At the r2SCAN+rVV10 level, hexagonal 4H-CdSnO$_3$ (stress-free, space group P31c) (remark: not checked against measurements; the 4H hexagonal cell's phonons weren't tested) shows a shortest lattice constant of 5.538 Å, a middle lattice constant of 5.538 Å, a longest lattice constant of 9.863 Å, a volume per formula unit of 65.49 Å³ and a largest displacement from an ideal site of 1.21 Å.
According to r2SCAN+rVV10, Ge-substituted anatase TiO$_2$ (1 Ge on Ti sites per 8 formula units) (stress-free, space group P-42m) (remark: not checked against measurements) has a shortest lattice constant of 3.757 Å, a middle lattice constant of 3.757 Å, a longest lattice constant of 9.538 Å, a volume per formula unit of 33.66 Å³ and a largest displacement from an ideal site of 0.08 Å.
At the r2SCAN+rVV10 level, ilmenite-type GdAlO3 (stress-free, space group R-3) (remark: not checked against measurements; the ilmenite-type cell's phonons weren't tested) shows a shortest lattice constant of 5.215 Å, a middle lattice constant of 5.215 Å, a longest lattice constant of 14.497 Å, a volume per formula unit of 56.91 Å³ and a largest displacement from an ideal site of 0.12 Å.
At the r2SCAN+rVV10 level, brookite TiO2 with 1 Al for Ti and 1 Sb for Ti in 8 formula units (lowest arrangement found, stress-free, space group P1) (remark: not checked against measurements; the brookite cell's phonons weren't tested) shows a shortest lattice constant of 5.151 Å, a middle lattice constant of 5.425 Å, a longest lattice constant of 9.149 Å, a volume per formula unit of 31.96 Å³ and a largest displacement from an ideal site of 0.16 Å.
According to r2SCAN+rVV10, Sc-substituted TiO$_2$ in the brookite phase (2 Sc replacing Ti, 1 O vacancy, 16-f.u. cell) (lowest arrangement found, stress-free, space group P1) (remark: not checked against measurements; the brookite cell's phonons weren't tested) has a shortest lattice constant of 5.180 Å, a middle lattice constant of 5.499 Å, a longest lattice constant of 9.282 Å, a volume per formula unit of 33.05 Å³ and a largest displacement from an ideal site of 0.39 Å.
According to r2SCAN+rVV10, La-substituted TiO$_2$ in the brookite phase (2 La replacing Ti, 1 O vacancy, 8-f.u. cell) (lowest arrangement found, stress-free, space group P1) (remark: not checked against measurements; the brookite cell is probably only metastable; the brookite cell is partly reconstructed; the brookite cell's phonons weren't tested) has a shortest lattice constant of 5.212 Å, a middle lattice constant of 5.639 Å, a longest lattice constant of 9.860 Å, a volume per formula unit of 35.90 Å³ and a largest displacement from an ideal site of 1.13 Å.
According to r2SCAN+rVV10, hexagonal 4H-BaTiO$_3$ (stress-free, space group P21) (remark: not checked against measurements; the 4H hexagonal cell's phonons weren't tested) has a shortest lattice constant of 5.738 Å, a middle lattice constant of 5.760 Å, a longest lattice constant of 9.454 Å, a volume per formula unit of 67.60 Å³ and a largest displacement from an ideal site of 0.13 Å.
At the r2SCAN+rVV10 level, (Al, Li) co-doped anatase TiO$_2$ (1 Al_Ti + 1 Li_i in 8 f.u.) (lowest arrangement found, stress-free, space group P222) (remark: not checked against measurements) shows a shortest lattice constant of 3.788 Å, a middle lattice constant of 3.788 Å, a longest lattice constant of 9.388 Å, a volume per formula unit of 33.67 Å³ and a largest displacement from an ideal site of 0.07 Å.